Relaxed structures from a DFT study of an ordered alloy with La on 1 of 16 W sites in W (Im-3m); neutral W15La cell of symmetry Pm-3m, in tension along [100]

They can include metastable forms, forms that only their symmetry keeps from distorting, and reference structures, such as a clean host or a free molecule. Many lattices were held, and may come from another functional.

The crystal with its guest (W15La), relaxed in r2SCAN with the lattice free:
{"group": "Pm-3m", "cell": {"a": 6.399}, "sites": [["La", "1a", 0, 0, 0], ["W", "1b", 0.5, 0.5, 0.5], ["W", "3c", 0, 0.5, 0.5], ["W", "3d", 0, 0, 0.5], ["W", "8g", 0.2535, 0.2535, 0.2535]]}

The crystal with its guest (W15La), relaxed in r2SCAN with its tensile strain held at 1% and its other strains free:
{"group": "P4/mmm", "cell": {"a": 6.383, "c": 6.463}, "sites": [["La", "1a", 0, 0, 0], ["W", "1b", 0, 0, 0.5], ["W", "1c", 0.5, 0.5, 0], ["W", "1d", 0.5, 0.5, 0.5], ["W", "2e", 0, 0.5, 0.5], ["W", "2f", 0, 0.5, 0], ["W", "8r", 0.2536, 0.2536, 0.2539]]}

The crystal with its guest (W15La), relaxed in r2SCAN with its tensile strain held at 2.5% and its other strains free:
{"group": "P4/mmm", "cell": {"a": 6.359, "c": 6.559}, "sites": [["La", "1a", 0, 0, 0], ["W", "1b", 0, 0, 0.5], ["W", "1c", 0.5, 0.5, 0], ["W", "1d", 0.5, 0.5, 0.5], ["W", "2e", 0, 0.5, 0.5], ["W", "2f", 0, 0.5, 0], ["W", "8r", 0.2537, 0.2537, 0.2544]]}

The crystal with its guest (W15La), relaxed in r2SCAN with its tensile strain held at 5% and its other strains free:
{"group": "P4/mmm", "cell": {"a": 6.319, "c": 6.719}, "sites": [["La", "1a", 0, 0, 0], ["W", "1b", 0, 0, 0.5], ["W", "1c", 0.5, 0.5, 0], ["W", "1d", 0.5, 0.5, 0.5], ["W", "2e", 0, 0.5, 0.5], ["W", "2f", 0, 0.5, 0], ["W", "8r", 0.2538, 0.2538, 0.2554]]}

The crystal with its guest (W15La), relaxed in r2SCAN with its tensile strain held at 7.5% and its other strains free:
{"group": "P4/mmm", "cell": {"a": 6.277, "c": 6.879}, "sites": [["La", "1a", 0, 0, 0], ["W", "1b", 0, 0, 0.5], ["W", "1c", 0.5, 0.5, 0], ["W", "1d", 0.5, 0.5, 0.5], ["W", "2e", 0, 0.5, 0.5], ["W", "2f", 0, 0.5, 0], ["W", "8r", 0.254, 0.254, 0.2566]]}

The crystal with its guest (W15La), relaxed in r2SCAN with its tensile strain held at 10% and its other strains free:
{"group": "P4/mmm", "cell": {"a": 6.235, "c": 7.039}, "sites": [["La", "1a", 0, 0, 0], ["W", "1b", 0, 0, 0.5], ["W", "1c", 0.5, 0.5, 0], ["W", "1d", 0.5, 0.5, 0.5], ["W", "2e", 0, 0.5, 0.5], ["W", "2f", 0, 0.5, 0], ["W", "8r", 0.2543, 0.2543, 0.2593]]}

The crystal with its guest (W15La), relaxed in r2SCAN with its tensile strain held at 15% and its other strains free:
{"group": "P4/mmm", "cell": {"a": 6.134, "c": 7.359}, "sites": [["La", "1a", 0, 0, 0], ["W", "1b", 0, 0, 0.5], ["W", "1c", 0.5, 0.5, 0], ["W", "1d", 0.5, 0.5, 0.5], ["W", "2e", 0, 0.5, 0.5], ["W", "2f", 0, 0.5, 0], ["W", "8r", 0.255, 0.255, 0.2679]]}

The crystal with its guest (W15La), relaxed in r2SCAN with its tensile strain held at 12.5% and its other strains free:
{"group": "P4/mmm", "cell": {"a": 6.185, "c": 7.199}, "sites": [["La", "1a", 0, 0, 0], ["W", "1b", 0, 0, 0.5], ["W", "1c", 0.5, 0.5, 0], ["W", "1d", 0.5, 0.5, 0.5], ["W", "2e", 0, 0.5, 0.5], ["W", "2f", 0, 0.5, 0], ["W", "8r", 0.2546, 0.2546, 0.2637]]}

The crystal with its guest (W15La), relaxed in PBEsol with the lattice free:
{"group": "Pm-3m", "cell": {"a": 6.368}, "sites": [["La", "1a", 0, 0, 0], ["W", "1b", 0.5, 0.5, 0.5], ["W", "3c", 0, 0.5, 0.5], ["W", "3d", 0, 0, 0.5], ["W", "8g", 0.2531, 0.2531, 0.2531]]}

The crystal with its guest (W15La), relaxed in PBEsol with its tensile strain held at 1% and its other strains free:
{"group": "P4/mmm", "cell": {"a": 6.352, "c": 6.432}, "sites": [["La", "1a", 0, 0, 0], ["W", "1b", 0, 0, 0.5], ["W", "1c", 0.5, 0.5, 0], ["W", "1d", 0.5, 0.5, 0.5], ["W", "2e", 0, 0.5, 0.5], ["W", "2f", 0, 0.5, 0], ["W", "8r", 0.2532, 0.2532, 0.2534]]}

The crystal with its guest (W15La), relaxed in PBEsol with its tensile strain held at 2.5% and its other strains free:
{"group": "P4/mmm", "cell": {"a": 6.327, "c": 6.528}, "sites": [["La", "1a", 0, 0, 0], ["W", "1b", 0, 0, 0.5], ["W", "1c", 0.5, 0.5, 0], ["W", "1d", 0.5, 0.5, 0.5], ["W", "2e", 0, 0.5, 0.5], ["W", "2f", 0, 0.5, 0], ["W", "8r", 0.2532, 0.2532, 0.2538]]}

The crystal with its guest (W15La), relaxed in PBEsol with its tensile strain held at 5% and its other strains free:
{"group": "P4/mmm", "cell": {"a": 6.286, "c": 6.687}, "sites": [["La", "1a", 0, 0, 0], ["W", "1b", 0, 0, 0.5], ["W", "1c", 0.5, 0.5, 0], ["W", "1d", 0.5, 0.5, 0.5], ["W", "2e", 0, 0.5, 0.5], ["W", "2f", 0, 0.5, 0], ["W", "8r", 0.2534, 0.2534, 0.2547]]}

The crystal with its guest (W15La), relaxed in PBEsol with its tensile strain held at 7.5% and its other strains free:
{"group": "P4/mmm", "cell": {"a": 6.243, "c": 6.846}, "sites": [["La", "1a", 0, 0, 0], ["W", "1b", 0, 0, 0.5], ["W", "1c", 0.5, 0.5, 0], ["W", "1d", 0.5, 0.5, 0.5], ["W", "2e", 0, 0.5, 0.5], ["W", "2f", 0, 0.5, 0], ["W", "8r", 0.2537, 0.2537, 0.2561]]}

The crystal with its guest (W15La), relaxed in PBEsol with its tensile strain held at 12.5% and its other strains free:
{"group": "P4/mmm", "cell": {"a": 6.147, "c": 7.164}, "sites": [["La", "1a", 0, 0, 0], ["W", "1b", 0, 0, 0.5], ["W", "1c", 0.5, 0.5, 0], ["W", "1d", 0.5, 0.5, 0.5], ["W", "2e", 0, 0.5, 0.5], ["W", "2f", 0, 0.5, 0], ["W", "8r", 0.2544, 0.2544, 0.2636]]}

The crystal with its guest (W15La), relaxed in PBEsol with its tensile strain held at 8.75% and its other strains free:
{"group": "P4/mmm", "cell": {"a": 6.222, "c": 6.926}, "sites": [["La", "1a", 0, 0, 0], ["W", "1b", 0, 0, 0.5], ["W", "1c", 0.5, 0.5, 0], ["W", "1d", 0.5, 0.5, 0.5], ["W", "2e", 0, 0.5, 0.5], ["W", "2f", 0, 0.5, 0], ["W", "8r", 0.2538, 0.2538, 0.2575]]}

The crystal with its guest (W15La), relaxed in PBEsol with its tensile strain held at 10% and its other strains free:
{"group": "P4/mmm", "cell": {"a": 6.199, "c": 7.005}, "sites": [["La", "1a", 0, 0, 0], ["W", "1b", 0, 0, 0.5], ["W", "1c", 0.5, 0.5, 0], ["W", "1d", 0.5, 0.5, 0.5], ["W", "2e", 0, 0.5, 0.5], ["W", "2f", 0, 0.5, 0], ["W", "8r", 0.254, 0.254, 0.2591]]}

The crystal with its guest (W15La), relaxed in PBEsol with its tensile strain held at 15% and its other strains free:
{"group": "P4/mmm", "cell": {"a": 6.095, "c": 7.324}, "sites": [["La", "1a", 0, 0, 0], ["W", "1b", 0, 0, 0.5], ["W", "1c", 0.5, 0.5, 0], ["W", "1d", 0.5, 0.5, 0.5], ["W", "2e", 0, 0.5, 0.5], ["W", "2f", 0, 0.5, 0], ["W", "8r", 0.2549, 0.2549, 0.2678]]}

The crystal with its guest (W15La), relaxed in PBEsol with its tensile strain held at 10.92% and its other strains free:
{"group": "P4/mmm", "cell": {"a": 6.18, "c": 7.064}, "sites": [["La", "1a", 0, 0, 0], ["W", "1b", 0, 0, 0.5], ["W", "1c", 0.5, 0.5, 0], ["W", "1d", 0.5, 0.5, 0.5], ["W", "2e", 0, 0.5, 0.5], ["W", "2f", 0, 0.5, 0], ["W", "8r", 0.2541, 0.2541, 0.2607]]}

The crystal with its guest (W15La), relaxed in RPBE with the lattice free:
{"group": "Pm-3m", "cell": {"a": 6.462}, "sites": [["La", "1a", 0, 0, 0], ["W", "1b", 0.5, 0.5, 0.5], ["W", "3c", 0, 0.5, 0.5], ["W", "3d", 0, 0, 0.5], ["W", "8g", 0.2539, 0.2539, 0.2539]]}

The crystal with its guest (W15La), relaxed in RPBE with its tensile strain held at 1% and its other strains free:
{"group": "P4/mmm", "cell": {"a": 6.445, "c": 6.527}, "sites": [["La", "1a", 0, 0, 0], ["W", "1b", 0, 0, 0.5], ["W", "1c", 0.5, 0.5, 0], ["W", "1d", 0.5, 0.5, 0.5], ["W", "2e", 0, 0.5, 0.5], ["W", "2f", 0, 0.5, 0], ["W", "8r", 0.2539, 0.2539, 0.2542]]}

The crystal with its guest (W15La), relaxed in RPBE with its tensile strain held at 2.5% and its other strains free:
{"group": "P4/mmm", "cell": {"a": 6.42, "c": 6.624}, "sites": [["La", "1a", 0, 0, 0], ["W", "1b", 0, 0, 0.5], ["W", "1c", 0.5, 0.5, 0], ["W", "1d", 0.5, 0.5, 0.5], ["W", "2e", 0, 0.5, 0.5], ["W", "2f", 0, 0.5, 0], ["W", "8r", 0.254, 0.254, 0.2547]]}

The crystal with its guest (W15La), relaxed in RPBE with its tensile strain held at 5% and its other strains free:
{"group": "P4/mmm", "cell": {"a": 6.379, "c": 6.785}, "sites": [["La", "1a", 0, 0, 0], ["W", "1b", 0, 0, 0.5], ["W", "1c", 0.5, 0.5, 0], ["W", "1d", 0.5, 0.5, 0.5], ["W", "2e", 0, 0.5, 0.5], ["W", "2f", 0, 0.5, 0], ["W", "8r", 0.2541, 0.2541, 0.2558]]}

The crystal with its guest (W15La), relaxed in RPBE with its tensile strain held at 7.5% and its other strains free:
{"group": "P4/mmm", "cell": {"a": 6.336, "c": 6.947}, "sites": [["La", "1a", 0, 0, 0], ["W", "1b", 0, 0, 0.5], ["W", "1c", 0.5, 0.5, 0], ["W", "1d", 0.5, 0.5, 0.5], ["W", "2e", 0, 0.5, 0.5], ["W", "2f", 0, 0.5, 0], ["W", "8r", 0.2543, 0.2543, 0.2572]]}

The crystal with its guest (W15La), relaxed in RPBE with its tensile strain held at 10% and its other strains free:
{"group": "P4/mmm", "cell": {"a": 6.289, "c": 7.109}, "sites": [["La", "1a", 0, 0, 0], ["W", "1b", 0, 0, 0.5], ["W", "1c", 0.5, 0.5, 0], ["W", "1d", 0.5, 0.5, 0.5], ["W", "2e", 0, 0.5, 0.5], ["W", "2f", 0, 0.5, 0], ["W", "8r", 0.2545, 0.2545, 0.2604]]}

The crystal with its guest (W15La), relaxed in RPBE with its tensile strain held at 12.5% and its other strains free:
{"group": "P4/mmm", "cell": {"a": 6.237, "c": 7.27}, "sites": [["La", "1a", 0, 0, 0], ["W", "1b", 0, 0, 0.5], ["W", "1c", 0.5, 0.5, 0], ["W", "1d", 0.5, 0.5, 0.5], ["W", "2e", 0, 0.5, 0.5], ["W", "2f", 0, 0.5, 0], ["W", "8r", 0.2548, 0.2548, 0.2649]]}

The crystal with its guest (W15La), relaxed in RPBE with its tensile strain held at 15% and its other strains free:
{"group": "P4/mmm", "cell": {"a": 6.184, "c": 7.432}, "sites": [["La", "1a", 0, 0, 0], ["W", "1b", 0, 0, 0.5], ["W", "1c", 0.5, 0.5, 0], ["W", "1d", 0.5, 0.5, 0.5], ["W", "2e", 0, 0.5, 0.5], ["W", "2f", 0, 0.5, 0], ["W", "8r", 0.2553, 0.2553, 0.2686]]}

The crystal with its guest (W15La), relaxed in RPBE with its tensile strain held at 8.75% and its other strains free:
{"group": "P4/mmm", "cell": {"a": 6.313, "c": 7.028}, "sites": [["La", "1a", 0, 0, 0], ["W", "1b", 0, 0, 0.5], ["W", "1c", 0.5, 0.5, 0], ["W", "1d", 0.5, 0.5, 0.5], ["W", "2e", 0, 0.5, 0.5], ["W", "2f", 0, 0.5, 0], ["W", "8r", 0.2544, 0.2544, 0.2587]]}

The crystal with its guest (W15La), relaxed in RPBE with its tensile strain held at 11.08% and its other strains free:
{"group": "P4/mmm", "cell": {"a": 6.267, "c": 7.178}, "sites": [["La", "1a", 0, 0, 0], ["W", "1b", 0, 0, 0.5], ["W", "1c", 0.5, 0.5, 0], ["W", "1d", 0.5, 0.5, 0.5], ["W", "2e", 0, 0.5, 0.5], ["W", "2f", 0, 0.5, 0], ["W", "8r", 0.2547, 0.2547, 0.2622]]}
